Computed values

| formula | space group | system | theory | remark | result |
|---|---|---|---|---|---|
| F_O in low-density a-InGaZnO4 (4.75 g/cm³) | - | O position with first-shell Ga at 1.83, 1.85 Å and Zn at 1.90 Å in the undefected host, E_F at the CB minimum, (1/2)F2 and (1/2)O2 as energy references | HISS | a learned potential made the glass; not checked against measurements; one site in one model | E_form, charge state +1 -0.15 eV; E_form, charge state -1 0.14 eV |
| clean Ru(0001) | - | reaction C6H6N* + H2 → aniline + H* at a full inhibitor layer of aniline (bound by aniline → C6H6N* + ½ H2; 1.9 per nm²), 1.57 nm² slab cell, gas phase at 10 Pa | transition-state theory on optB88-vdW//r2SCAN+rVV10 | r2SCAN+rVV10 missed its lab check on layers' densities and losses | Arrhenius activation energy E_a with the adsorbed state as initial state, T = 250 °C 0.29 eV; common logarithm of the forward reaction rate coefficient (per second, from the adsorbed state) at 250 °C 9.7; decadic logarithm of the reverse reaction rate constant, k in s⁻¹, at 250 °C 6.7; Arrhenius activation energy for product desorption into the gas phase at 250 °C 2.18 eV; 250 °C desorption rate constant of the gaseous product, as log10(k/s⁻¹) -2.1; decadic logarithm of the reaction probability per incident molecule at 250 °C -11.8 |
| a-SiO2 (4.1 Si-CH3/nm²) | - | F atom (in BF2; bonded to B; one of 2 alike) of reacted BF3 (split into CH3BF2 (with CH3 from the slab, with no bond to the surface) and F (on Si)), surface concentration Γ = 0.69 nm⁻² | r2SCAN ΔSCF on r2SCAN+rVV10 geometries | its lab check passed, but had no case like this; one small patch, and a learned potential made the glass; other products may be lower | F 1s XPS binding energy referred to the vacuum level of the surface before adsorption and calibrated to a single measured peak 691.90 eV |
| Cu_4 adsorbed on Si0.5Ge0.5(100)-(2×1) with two H atoms per surface dimer, one at each end | - | lowest-lying isomer found, unreacted with the support | rev-vdW-DF2 | the same calculation in r2SCAN+rVV10 missed its lab check; rests on an intact structure that is metastable against reacting with the surface; the flat form isn't level | excess energy per atom relative to the bulk metal 1.25 eV; average binding energy per atom of the supported cluster, free-atom reference (positive = bound) 2.35 eV; E_2 + E_2 − E_N (adsorbed clusters, N the total number of atoms) 0.66 eV |
| CoAl | #221 | mode I cleavage on (111), cleaved between atomic layers 0.81 Å apart, one surface Al-terminated and the other Co-terminated | PBEsol on rescaled r2SCAN geometries | not checked against measurements; may be of another magnetic state | ideal work of separation to form two surfaces relaxed with (1×1) periodicity 5.98 J/m2; sum of the unrelaxed surface energies of the two cleavage faces (γ_1 + γ_2) 6.16 J/m2; maximum traction under rigid separation (estimated at the r2SCAN peak-traction opening) 36.4 GPa |
| the aqueous oxidation of the Ge-Si bond of Ge(SiH3)(OH)2-SiH3 (a cluster model of SiGe) by HO2⁻ | - | no further explicit waters, etchant at 1 mol/L, multistep oxidation | DLPNO-CCSD(T)/CBS//B3LYP-D4 plus ωB97M-V/SMD solvation | this method missed its lab check; with so few waters the separated reactants lie too high, so the etchant seems too reactive | complexation free energy at 25 °C (reactant complex minus separated reactants) -7.7 kJ mol⁻¹; Gibbs free energy of the first transition state (Si-O bond formation) relative to the separated reactants at 25 °C 5.4 kJ mol⁻¹; free energy ΔG of the first reaction intermediate (scissile bond intact) relative to the separate reactants at 25 °C -40.0 kJ mol⁻¹; Gibbs free energy of the second intermediate (bond cleaved, nothing in its place) relative to the separated reactants at 25 °C -46.5 kJ mol⁻¹; Gibbs energy of the third transition state relative to the separated reactants (Ge-O forms and O-O breaks, 25 °C) -15.0 kJ/mol; G_rel of the product complex (25 °C, reference: infinitely separated reactants) -482.0 kJ mol⁻¹ |
| La-substituted BaTiO3 perovskite (2 La replacing Ba, 1 Ba vacancy, 8-f.u. cell) | - | most favorable arrangement found, cell and ions relaxed, space group Cm (No. 8), referred to pseudo-cubic axes a ≤ b ≤ c | DFT (PBEsol) | not checked against measurements; functionals disagree on how polar it is; includes local shifts around the defects | average Ti polar off-centering along a 0.064 angstrom; avg. Ti polar shift ∥ b 0.071 angstrom; average polar shift of Ti in the c direction 0.071 angstrom |
| clean Cu(111) | - | hexafluoroacetylacetone (enol) adsorbed, cell footprint 0.88 nm² | RPBE//r2SCAN+rVV10 | not checked against measurements | molecular adsorption energy (negative if bound) 1.86 eV |
| anatase TiO2 with 1 Gd for Ti and 1 F for O in 8 formula units | - | lowest arrangement found, stress-free, space group Cm, the ideal anatase cell's axes a ≤ b | PBEsol on r2SCAN+rVV10 geometries | not checked against measurements | average Born effective charge of Ti along the a axis 6.02 e; bb component of the Born effective charge tensor averaged over Ti sites 6.44 e; mean Born effective charge Z*_cc of Ti 5.53 e; average Born effective charge of Gd along the a axis 3.54 e; bb component of the Born effective charge tensor averaged over Gd sites 4.28 e; mean Born effective charge Z*_cc of Gd 4.37 e |
| reaction Ta(N(CH3)2)2* → Ta(CH3NCH2)(N(CH3)2)* + H* on N-terminated ε-TaN(10-11) | - | - | harmonic transition-state theory on r2SCAN+rVV10//rev-vdW-DF2 | the same calculation in rev-vdW-DF2 missed its lab check on barriers; the barrier may be too low, as DFT didn't follow the whole path | base-10 logarithm of the forward reaction rate constant in s⁻¹ at 200 °C 7.8; base-10 logarithm of the forward reaction rate constant in s⁻¹ at 300 °C 8.5; base-10 logarithm of the forward reaction rate constant in s⁻¹ at 400 °C 9.1; log10(k_rev/s⁻¹) at 300 °C, per site at unit coverages -0.1 |
| NiAl | #221 | Zn incorporated on the Ni sublattice (Zn_Ni) | PBEsol + defect scattering theory | not checked against measurements | residual resistivity per atomic percent in the dilute limit 1.51 μΩ cm per at.% |
| Ru at the (114)[1-10] Σ9 STGB of bcc Mo | - | occupying Mo lattice sites, 2.37 solutes per nm² | r2SCAN meta-GGA | - | d_min(Ru-Mo) 2.49 angstrom; Bader partial charge on the Ru solute -1.04 e; normal expansion relative to the clean grain boundary -0.06 angstrom |
| amorphous Ga2O3 | - | O atom (bonded to 3 Ga; 3.04 Å from the defect) at an O vacancy holding one H (charge +1; as H on metal; the missing O was bonded to 3 Ga; nearest metals Ga at 1.8 Å, Ga at 1.9 Å, Ga at 2.4 Å, Ga at 3.3 Å and Ga at 3.6 Å) | r2SCAN meta-GGA | such values missed their lab check; a learned potential made the glass | nuclear quadrupole coupling constant C_Q of ¹⁷O 6.18 MHz; quadrupole asymmetry parameter η 0.43 |
| HfZrO4 | Pc | interstitial O next to interstitial O, polar orthorhombic phase, Hf and Zr in alternate (001) planes, charge +2, on the O site with 2 Hf at 2.04 to 2.13 Å and 1 Zr at 2.17 Å and the O site with 2 Zr at 2.04 to 2.16 Å and 1 Hf at 2.13 Å, atom: Hf with 8 O at 2.01 to 2.69 Å, 2.1 Å from the defect | PBEsol ΔSCF on r2SCAN geometries | such values missed their lab check, which had only other elements; the frozen core may make Hf's shifts 10 to 20% too large | Hf 4f core-level binding energy shift from the defect-free crystal 0.32 eV |
| Ca- and Mo-codoped o-HfO2 (Pca2₁), Ca at 6.25% and Mo at 6.25% of the cation sublattice | - | no applied stress, one SQS realization with cell contents Hf28Ca2Mo2O64 | DFT (PBEsol) | not checked against measurements | K_VRH 195 GPa; shear modulus G (VRH) 101 GPa |
| gaseous IrCl2Br⁺ | - | quartet, cation of: bromodichloroiridium | ωB97X-D3(BJ) | a ground state's spin is unsure | charge on the Ir atom from Hirshfeld population analysis (HPA) 0.48 e; Hirshfeld charge on each Cl atom 0.11 e; charge on the Br atom from Hirshfeld population analysis (HPA) 0.31 e; net Hirshfeld spin population at the Ir site 1.73; Hirshfeld spin density on each chlorine atom 0.39; net Hirshfeld spin population at the Br site 0.49 |
| conversion of [TaO(OH)3(H2O)2] to [TaF(OH)4(H2O)] in water with uptake of HF and release of H2O | - | - | ωB97M-V/SMD//B3LYP-D4 with no outer waters | not checked against measurements, and ωB97M-V/SMD's mean absolute error on binding constants is 8.1 log units | log K at 25 °C 11.1; standard Gibbs free energy change for the reaction at 25 °C -63.2 kJ mol⁻¹ |
| L12 Al3Sc | #221 | Ag incorporated on the Sc sublattice (Ag_Sc) | DFT (PBEsol) | not checked against measurements | change in defect formation energy at -1.5% volumetric strain under hydrostatic deformation 8 meV; change in defect formation energy at +1.5% volumetric strain under hydrostatic deformation -9 meV; change in defect formation energy at -2% biaxial strain in the (001) plane -9 meV; change in defect formation energy at +2% biaxial strain in the (001) plane -42 meV; ΔE^f (σ ∥ [100], ε = -1%) 0 meV; ΔE^f (σ ∥ [100], ε = +1%) -8 meV |
| a-HfO2 slab with 6.7 surface OH per nm² | - | reaction O-H* + Hf(MeCp)2Me(OMe) → O-Hf(MeCp)2Me* + MeOH (Hf(MeCp)2Me(OMe) = methoxo(methyl)bis(methylcyclopentadienyl)hafnium) at a full inhibitor layer of acetic acid (bound by AcOH + OH* → C2H3O2* + H2O; 6.7 per nm²), less one molecule per cell,, cell footprint 1.19 nm² | rev-vdW-DF2//r2SCAN+rVV10 | not checked against measurements; a surface atom is drawn up, over an unknown barrier; an unconfirmed saddle; one patch of a glass that a learned potential made | transition-state energy relative to the separated reactants 0.85 eV; activation barrier from the adsorbed state 1.54 eV; transition-state energy difference between the inhibited and uninhibited surfaces (inhibited − uninhibited, each at its best site) 1.34 eV |
| amorphous In-Ga-O with In:Ga = 1:5 | - | O atom (bonded to 4 Ga; 2.69 Å from the defect) at interstitial H (charge +1; as a hydroxyl; nearest metals In at 2.4 Å, Ga at 2.5 Å, In at 2.6 Å, Ga at 3.0 Å and Ga at 3.4 Å) | HSE06 on r2SCAN geometries | such values missed their lab check; a learned potential made the glass | nuclear quadrupole coupling constant C_Q of ¹⁷O -3.42 MHz |
| rearranged form of amorphous Si3N4 with F and NH, after replacing 0.9 N per nm² by 3 F each | - | simulation cell with a 1.16 nm² cross-section parallel to the surface | r2SCAN+rVV10 | one patch of a glass that a learned potential made | avg. Bader partial charge, added F on 1 Si -0.88 e; ⟨d(F–Si)⟩ for added F bonded to 1 Si 1.591 angstrom |
| (2×1) Si(001) with H termination everywhere else | - | band of the rock of GeH3 bonded to Ge (mixed with the rock of GeH3 bonded to Si; 2 modes per cell) at the reacting site after the step Ge2H6(g) → GeH3* + GeH3* (at neighbouring atoms of two dimers in one row (bare Si and bare Ge)), cell covering 2.4 square nanometres | DFT (PBEsol) | not checked against measurements; the product may have lower forms | infrared intensity per cell for polarization perpendicular to the surface 0.6 km/mol |
| aqueous [Ba(NH3)(OH)(H2O)6]⁺ | - | distorted square antiprismatic, singlet | ωB97M-V/SMD//B3LYP-D4 with no outer waters | - | intrinsic atomic orbital (IAO) charge of the Ba atom 1.84 e; intrinsic atomic orbital charge on the ammonia ligand 0.03 e; mean IAO fragment charge per aquo ligand -0.03 e; IAO fragment charge of the hydroxido ligand -0.71 e; q_IAO(most positive H) 0.424 e |
| Ca3Ir4Si4 | #217 | after r2SCAN structural relaxation | r2SCAN meta-GGA | - | ⟨v_F⟩ 3.26 ×10⁵ m/s |